Simulation summary

DFT (r2SCAN) gives Mo2RhCu5 in Amm2 (on the lattice of Mo2RhCo5) a N(E) within ~0.2 eV of E$_{F}$ of 0.637 states/eV per atom.
DFT (r2SCAN) gives FeCoPt$_{5}$ in R3m (+1% uniaxial deformation along [0001]) a N(E) within ~0.2 eV of E$_{F}$ of 0.809 states/eV per atom, a spin polarization near the Fermi level of -30.28 % and a maximum local spin moment of 3.213 Bohr magnetons.
hybrid DFT (HSE06) gives MgSc4Al5 in P4/mmm a N(E) within ~0.2 eV of E$_{F}$ of 0.408 states/eV per atom.
DFT (r2SCAN) gives Ca$_{3}$Cu$_{2}$O$_{5}$ in Immm ((010) biaxial strain, ε = +0.5%) a N(E) within ~0.2 eV of E$_{F}$ of 0.227 states/eV per atom, an elastic strain energy of 0.323 meV per atom and a mean in-plane stress σ$_{∥}$ (positive = tensile) of 1.152 GPa.
r2SCAN+SOC predicts that Sr$_{2}$PdPtAu$_{2}$Al$_{4}$ in Amm2 has a N(E) within ~0.2 eV of E$_{F}$ of 0.475 states/eV per atom.
r2SCAN-L predicts that Rh$_{3}$Co in P6$_{3}$/mmc has a N(E) within ~0.2 eV of E$_{F}$ of 1.006 states/eV per atom, a spin polarization near the Fermi level of -11.85 % and a maximum local spin moment of 2.015 Bohr magnetons.
HISS predicts that GdZnSi in P$\bar{6}$m2 has a N(E) within ~0.2 eV of E$_{F}$ of 0.313 states/eV per atom, a spin polarization near the Fermi level of -8.24 % and a maximum local spin moment of 7.149 Bohr magnetons.
DFT (PBEsol) predicts that LiZrNiIn in P4/nmm has a N(E) within ~0.2 eV of E$_{F}$ of 0.508 states/eV per atom, a G$_{Hill}$ of 40.58 GPa, a VRH-averaged elastic modulus E of 104.6 GPa, an elastic constant C$_{11}$ of 147.1 GPa, an elastic constant C$_{12}$ of 27.32 GPa and an elastic constant C$_{13}$ of 60.03 GPa.